DFT results

SnPtCs2 in Cmcm
functional: DFT (r2SCAN)
volume: 44.4 Å³ per atom

Pb3Tc4O12 in P4/mmm
functional: DFT (PBEsol)
volume: 12.5 Å³ per atom